Computed values

CoRhNi4Si6 (I4/mmm) by r2SCAN (remark: doubtful: the cell and its end members may not have kept one structure) → mixing enthalpy with respect to P4/mmm CoNi2Si3 and P4/mmm RhNi2Si3 21.71 meV per atom